Sn3SiO8 (P2/m)
functional: GGA-PBEsol
avg. distance from Sn to its 6 NNs: 2.050 Å